First-principles data

[ωB97X-D3(BJ)] gaseous P(O)H2, name: dihydridooxophosphorus: P partial atomic charge (Hirshfeld) = 0.31 e, O partial atomic charge (Hirshfeld) = -0.34 e, q_Hirshfeld per H atom = 0.02 e, Hirshfeld spin population on the P atom = 0.55, Hirshfeld spin population on the O atom = 0.33, Hirshfeld spin on each H = 0.06